Simulation summary

Q: What does RPBE//rev-vdW-DF2 give for decomposition of adsorbed CH₃N(CH₃)CH₂CH₂NCH₂ to adsorbed CH₃N(CH₃)CH₂CH₂N and adsorbed CH₂ on Co/Si-terminated CoSi₂(110)?
A: The energy barrier for the surface reaction from the adsorbed initial state is 0.91 eV and the apparent activation barrier, referenced to the gas-phase reactant is -0.11 eV.

Task: estimate the one-shot HSE06 on r2SCAN+rVV10 orbitals and geometries result for a free-standing HfO₂ slab (parent phase: monoclinic P21/c, orientation: (1̄11), cation layers: 6) (bare, doped with 2 Sc for Hf and 1 O vacancy per 44 Å² cell, dopants in the second cation layer) (remark: not checked against measurements; includes a move of the O vacancy to the surface; the k-mesh can miss a band edge).
Answer: ionisation energy at the face closer to the dopants 6.87 eV, electron affinity Eea of the film face nearer the dopant atoms 1.57 eV and electron affinity χ on the far side of the film 2.29 eV

Task: estimate the HSE06 ΔSCF on r2SCAN+rVV10 geometries result for a Cl atom (bonded to Zr; accepting an H bond from O; one of 4 alike) of intact adsorbed ZrCl4 on MgO(111) after surface hydroxylation, with 13.1 OH/nm² in bridging positions (coverage 1.09 per nm²) (remark: not checked against measurements).
Answer: Cl 2p3/2 binding energy shift relative to Cl bonded to Zr in gas-phase ZrCl₄ -5.43 eV

Q: What does DFT-r2SCAN give for a Ga atom (bonded to 5 O; 3.85 Å from the defect) at an O vacancy holding one H (charge +1; as H on metal; the missing O was bonded to 1 In, 1 Ga and 2 Zn; nearest metals Zn at 1.9 Å, Zn at 1.9 Å, In at 2.2 Å, Ga at 2.5 Å and Ga at 3.6 Å) in amorphous In-Ga-Zn oxide (In:Ga:Zn = 1:4:1) (remark: not checked against measurements; a learned potential made the glass; without the cell's charged background, about 0.2 eV higher per unit of positive charge; with the core hole its sign may differ)?
A: The initial-state Ga 1s binding energy relative to the average for gallium in the defect-free film is -0.06 eV and the Ga 1s binding energy shift without final-state effects, relative to the same atom in the absence of the defect is 0.07 eV.

Q: What does rev-vdW-DF2 give for N₂O(ads) → N₂(ads) + O(ads) on Mo(110) at a CO precoverage of 10.7 nm⁻² (1.12 nm² cell) (remark: this method missed its lab check on clean surfaces' barriers; the layer rearranges into a higher form than its reference, and a lower one may exist)?
A: The reverse barrier height, Eb,rev, from products at infinite separation on the surface is 2.77 eV.

Q: What does rev-vdW-DF2 give for CH₃C(ads) → CH₂C(ads) + H(ads) on Al/Cu-terminated θ-CuAl₂(101)?
A: The r(C···H) of the scissile bond in the transition structure is 1.53 Å, the magnitude of the imaginary vibrational wavenumber at the saddle point, slab kept rigid is 1040 cm^-1, the transition-state net Bader charge of the adsorbate is -1.75 e and the ZPE(TS) − ZPE(reactant state) is -0.15 eV.

Task: estimate the r2SCAN on r2SCAN+rVV10 geometries result for an F atom (bonded to Xe) of intact adsorbed XeF2 on bare (001) surface of monoclinic HfO₂ (coverage 0.95 per nm²) (remark: the surface is metastable, as it has a lower form; at best metastable, as a reacted form is lower).
Answer: ground-state q_Bader(F) -0.56 e

Q: What does HISS give for an H atom in an interstitial position near the boundary between orthorhombic Hf₀.₅Zr₀.₅O₂(100) and amorphous Al₂O₃ (6.5 Å into the orthorhombic Hf0.5Zr0.5O2 from interface 1, bonded to 1 O at charge +1, bonded to 1 Hf + 1 Zr at charge -1) (remark: one site in one model; the H stays a proton, with its electrons on the stack's own atoms; its depth differs with its charge; the same calculation in HSE06 missed its lab check)?
A: The effective correlation energy U for defect charge q = 0 is -2.87 eV.

Q: What does LAK on r2SCAN geometries give for a Ga atom (bonded to 4 O; 3.27 Å from the defect) at an O vacancy holding one H (charge -1; as H on metal; the missing O was bonded to 3 Ga; nearest metals Ga at 1.7 Å, Ga at 1.9 Å, Ga at 2.1 Å, Ga at 3.1 Å and Ga at 3.3 Å) in amorphous Ga2O3 (remark: such values missed their lab check; a learned potential made the glass; metals trap two of the electrons; includes a lasting rearrangement of the glass; the sign means little, as η is near 1)?
A: The nuclear quadrupole coupling constant C_Q of ⁷¹Ga is 16.6 MHz.

Task: estimate the RPBE on rescaled r2SCAN geometries result for a free-standing 1.76 nm thick (100) film of Nb₃Al (triniobium aluminide) in Pm3̄n, #223 (13 atomic layers, both faces Al/Nb-terminated) (remark: this method missed its lab check on elements' work functions).
Answer: workfunction ϕ 4.05 eV

Q: What does PBE0-D3(BJ)//ωB97X-D3(BJ) give for the gas-phase abstraction Ta(CH3O)5 + H → Ta(CH3O)4(HCHO) + H2 (remark: the same calculation in ωB97M-V missed its lab check on transition metals' reaction enthalpies)?
A: The ΔH_rxn at 298 K is -39.8 kJ/mol.

Q: What does r2SCAN+rVV10 give for NO adsorbed on fluorinated bixbyite In₂O₃(111) with 3.4 bridging F per nm² (coverage 0.56 per nm², intact) (remark: not checked against measurements; a self-trapped state could be lower; the gap nearly closes, so it's sensitive to the cell and method; a bond of the surface opens)?
A: The energy of adsorption, negative when adsorption is favorable is -0.39 eV.

Task: estimate the DFT-r2SCAN result for Al on Hf's site next to C on O's site in HfZrO4 in Pc (polar orthorhombic phase, Hf and Zr in alternate (001) planes, charge 0, at a 3-fold site of O, C1 symmetry, atom: the defect's Al, with 3 O and 1 C as neighbours).
Answer: on-site force constant along the stiffest axis (all other atoms fixed) 32.9 eV/Å², on-site force constant along the intermediate principal axis (all other atoms fixed) 20.6 eV/Å² and lowest eigenvalue of the single-atom Hessian (all other atoms frozen) 11.2 eV/Å²

Task: estimate the DFT-r2SCAN result for Li on Ga's site next to interstitial Li in wurtzite GaN in P63mc (charge -1, atom: Li with 5 N at 1.90 to 2.38 Å, 1 Li at 1.92 Å and 4 Ga at 2.32 to 2.54 Å, part of the defect).
Answer: Li Bader charge q (ground state) 0.82 e

Q: What does LAK with a full core hole on r2SCAN geometries give for an O atom (neighbours Ga at 1.84 Å (which has 4 O), In at 2.10 Å (5 O), In at 2.13 Å (6 O)) in amorphous InGaZnO₄ cooled from the melt at 270 K/ps (defect-free, quenched sample 8, 1 eV broadening, energy scale calibrated to ZnO's measured peak) (remark: not checked against measurements; a learned potential made the glass)?
A: The absolute height of the 1st of 2 peaks in the oxygen K-edge absorption spectrum is 0.97 Mb and the O K-edge XANES peak height (absolute cross section, 2nd of 2 peaks) is 0.68 Mb.

Task: estimate the r2SCAN+rVV10 on rev-vdW-DF2 geometries result for an ordered monolayer of the carboxylic acid C12H22O2 (R-COOH → RCOO* + H*, R = undec-10-enyl, H* on a surface anion) on bare wurtzite ZnO(101̄0) (2.98 molecules per nm², 1 per cell) (remark: this kind of calculation missed its lab check; such changes were mostly too negative).
Answer: work function change upon coating (vacuum level shift, no band bending) -0.49 eV

Task: estimate the HSE06 (partly with r2SCAN force constants) + T-matrix and Boltzmann transport result for a substitutional Zn dopant in diamond (carbon) (neutral, 2 unpaired electrons) (remark: the same calculation in r2SCAN missed its lab check; leaves out scattering by the defect's spin or reorientation; rough, as its spin state depends on the k-points).
Answer: κL at 300 K with 1 × 10¹⁷ defects/cm³ 2550 W m-1 K-1, phonon thermal conductivity at 300 K and a defect density of 1 × 10¹⁸ cm⁻³ 2200 W m-1 K-1, phonon thermal conductivity at 300 K and a defect density of 1 × 10¹⁹ cm⁻³ 1240 W m-1 K-1 and lattice heat conductivity for 1 × 10²⁰ defects per cubic centimetre at 300 K 359 W m-1 K-1

Q: What does DFT-r2SCAN give for a complex of N substituting for O and In substituting for Sn in rutile tin dioxide (charge +4, C1 symmetry, local vibrational mode: the 3rd highest of 4) (remark: its lab check passed, but had no case like this; may lie within the host's longitudinal optical band)?
A: The change in harmonic vibrational frequency on ¹⁵N labelling of the ¹⁴N atom of the defect is -4.3 cm^-1.

Q: What does transition-state theory on rev-vdW-DF2 with r2SCAN+rVV10's prefactor give for a single Ti adatom on monolayer WS₂ under 3% of biaxial tension (remark: the same calculation in r2SCAN+rVV10 missed its lab check on barriers; a closer site of lower spin may have been missed)?
A: The adatom hop rate per path along the easy diffusion direction at 25 °C is 4200 s⁻¹, the adatom hop rate per path along the easy diffusion direction at 100 °C is 290000 s⁻¹, the adatom hop rate per path along the easy diffusion direction at 250 °C is 3.5e+07 s⁻¹ and the adatom hop rate per path along the easy diffusion direction at 400 °C is 5.1e+08 s⁻¹.

Task: estimate the RPBE on r2SCAN geometries result for Y substituting for Ta in TaN (tantalum nitride) in P6̄m2, #187 (remark: not checked against measurements).
Answer: Y impurity formation energy, referenced to bulk Y and bulk Ta 1.47 eV

Task: estimate the LDA on r2SCAN+rVV10 geometries result for a freestanding ZrO₂ membrane with (001) faces and 6 cation layers, derived from the polar oIII polymorph (Pca2_1) (polar axis c, 1×2 cell, with 2 × (OH⁻ added on the positive face and H⁺ added on the negative face), doped with 1 Nb for Zr and 1 N for O per 53 Å² cell, dopants in the middle layers) (remark: not checked against measurements).
Answer: ΔE_sol for host + monoclinic NbON → Nb-doped host + monoclinic ZrO₂ 0.592 eV per Nb

Task: estimate the DFT-r2SCAN result for N-substituted 4H-SiC (P63mc, dopant concentration 3.8×10²⁰ cm⁻³, 0.781% of Si positions) (periodic array of neutral dopants, site beside 4 C (quasi-cubic), at the undoped r2SCAN lattice, site symmetry m, no spin-orbit coupling) (remark: not checked against measurements; another form is close in energy, and other methods may prefer it).
Answer: valence-band shift ΔEv relative to the undoped crystal, aligned at the host cores -0.008 eV, remaining spectral weight at the top of the valence band 85 %, N character of the VBM 0.5 %, valence band edge spin splitting (minority minus majority) -0.053 eV, doping-induced conduction band edge shift (aligned at the host cores) 0.004 eV and Bloch character retained by the conduction band edge 92 %

Task: estimate the ωB97M-V/SMD//B3LYP-D4 result for the intermediate in the aqueous cleavage of the Si-O bond of Si(CH3)2(OH)-OSiH3 (a cluster model of a low-k organosilicate) by two HF (3 further explicit waters, etchant at 1 mol/L, its parts already together, associative path; at this point: adduct).
Answer: Si-O WBO (bond to leaving group) 0.68, q_IAO(central Si) 1.68 e, IAO charge on the leaving O -0.99 e and Si-F WBO (newly formed bond) 0.41

Q: What does ωB97M-V//ωB97X-D3(BJ) give for the gas-phase dissociative ionization e⁻ + Te(NH2)(NHtBu) → Te(NH2)⁺ + NHtBu + 2 e⁻ (remark: not checked against measurements; a ground state's spin is unsure)?
A: The thermochemical threshold at 0 K is 10.28 eV.

Task: estimate the DFT-HSE06 result for Si on Al's site next to a vacancy of La in rhombohedral LaAlO3 in R-3c (in its lowest form at each charge) (remark: rough, as the host's stress is far from linear; not checked against measurements).
Answer: V_rel (q = -2, EF = VBM) -6.7 Å³, relaxation volume for q = -2, EF at the CBM -3.8 Å³, biaxial strain coefficient of the formation energy ((001) plane, tensile strain positive) in charge state -2, Fermi energy at the valence-band maximum 203 meV/% and strain sensitivity of the charged-state formation energy at the VBM, q = -2, uniaxial tensile stress along [100], signed per unit tensile strain 45 meV/%

Task: estimate the HISS result for C interstitial close to the Si(001)/Si₄O₅N₂ interface (0.7 Å into the Si from interface 2, bonded to 1 H + 3 Si at charge +2, bonded to 3 Si at charge -2, Fermi level at the VBM of Si, against graphite) (remark: one site in one model; includes a wider rearrangement of the stack; its rebonding leaves an atom further out short of a bond; not checked against measurements).
Answer: E^f (q = -1) 3.72 eV

Q: What does vdW-DF2 give for BCl₃(ads) on clean Nb(110) (coverage 0.81 per nm², reacted: split into BCl (on Nb) and 2 × Cl (on Nb), 2 B-Cl bonds opened) (remark: the same calculation in r2SCAN+rVV10 missed its lab check; other products may be lower)?
A: The reactive adsorption energy relative to the gas-phase molecule (negative = exothermic) is -4.03 eV.

Q: What does PBEsol ΔSCF on r2SCAN+rVV10 geometries give for a Cl atom (bonded to W, and to Ti of the surface; Cl-W 2.56 Å, Cl-surface Ti 2.45 Å) of intact adsorbed WOCl4 on clean TiN(100) slab (coverage 0.86 per nm²) (remark: its lab check passed, but had no case like this)?
A: The EB(Cl 2p3/2) (EF = 0, calibrated to one experimental line) is 198.80 eV.

Q: What does r2SCAN+rVV10 give for the etch step (*O)3SiF + HCl(g) → (*O)2SiClF + *OH (HCl breaking the Si-O back bond) on α-quartz SiO₂ (101̄0) slab, vicinal silanol coverage 7.6 nm⁻² (1.31 nm² cell) (remark: charges from the smooth valence density)?
A: The total Bader charge of the gas-derived atoms at the transition state is -0.03 e and the overall Bader (AIM) charge on the atoms of gas-phase origin with the products adsorbed on the surface is -0.05 e.

Task: estimate the PBEsol on r2SCAN geometries result for an O vacancy (4.1 Å into the amorphous SiO2 from the electrode's outer plane; nearest its centre are Si at 1.3 Å, Si at 1.5 Å and O at 2.4 Å) in a stack of TiN(001)/a-HfO₂/a-SiO₂/TiN(001) with 1.7 nm⁻² of excess O (remark: atoms' shifts narrowly missed their lab check; one small model of the interface; the stack has a lower, rebuilt form).
Answer: defect-induced O 1s core-level binding-energy shift without final-state effects, for an individual atom 2.8 Å from the defect centre -0.11 eV, defect-induced Si 2p core-level binding-energy shift without final-state effects, for an individual atom 3.3 Å from the defect centre -0.15 eV, defect-induced initial-state Si 2p binding-energy shift for one atom 3.7 Å from the defect center (lower-valued of 2 site types at that distance) -0.01 eV, initial-state ΔBE(Si 2p) due to the defect (single atom, higher ΔBE of 2 site types 3.7 Å from defect center) 0.07 eV, mean initial-state O 1s core-level shift (CLS) in binding energy due to the defect for 2 atoms at 4.0 Å from its centre -0.07 eV and defect-induced O 1s core-level binding-energy shift without final-state effects, for an individual atom 4.1 Å from the defect centre 0.01 eV

Task: estimate the DD-PBE0 on HSE06 geometries result for a complex of an As vacancy and Be substituting for Ga in zincblende gallium arsenide (charge -1, spin 1/2, about Cs symmetry, nucleus: As with 4 Ga at 2.44 to 2.49 Å, 2.49 Å from the atom with the most spin, mean of 2 alike) (remark: this charge is never the stable one).
Answer: ⁷⁵As nuclear quadrupole coupling constant 27.5 MHz and site spin magnetisation (Voronoi-cell integration) 0.058 electrons

Task: estimate the DFT-HSE06 result for a near-interfacial germanium vacancy in a SiO₂/Si₀.₅Ge₀.₅ heterostructure ((001) orientation, Si₀.₅Ge₀.₅ strained to match Si) (4.9 Å into the Si0.5Ge0.5 from interface 1, at a site bonded to 2 Ge + 2 Si) (remark: one site in one model; this method missed its lab check).
Answer: Fermi-contact term A_iso for Si-29, atom of highest spin density, q = +1 -297.1 MHz